Calculated properties

AK13 predicts that Tl2SCl6 in Fm-3m has a mean clamped-ion dielectric constant of 4.021, a n_avg (long-wavelength limit, mean over directions) of 2.005 and an optical birefringence (extraordinary minus ordinary) of 0.000.

HISS gives Ag2Ga2S3Se in C2 a computed energy gap of 2.64 eV.

r2SCAN meta-GGA predicts that Co3Pt3Ni2 in Fmmm has a formation energy from the elements of -0.12 eV/atom.

optB88-vdW predicts that rhombohedral MnFe2Ni in R-3m has a density of states within about 0.2 eV of the Fermi energy of 1.238 states/eV per atom, an average electron speed at the Fermi level of 2.265 10⁵ m/s, a spin polarization near the Fermi level of -21.81 % and a maximum site-projected spin moment of 2.746 Bohr magnetons.

HISS predicts that Th2SiGeSe2 in Immm has a computed energy gap of 0.00 eV.

PET-OMAD-S (machine-learned potential) predicts that rhombohedral ordered Ga0.75Al0.25P0.5Sb0.5 in R3m ([11-20] axis strained uniaxially by +2.4%) (remark: without LO-TO splitting) has a highest Γ-point phonon frequency of 413 1/cm.

evGW0@r²SCAN gives orthorhombic HfPbGe2O8 in Pmmm (with the lattice vectors of HfSnGe2O8) a computed direct band gap of 2.514 eV.

DFT (PBEsol) gives NbRh in Pm-3m (on the lattice of MnRh) a computed energy gap of 0.00 eV. As measured, unstrained NbRh (L1_0, P4/mmm) has a band gap of 0 eV (a metal, no gap).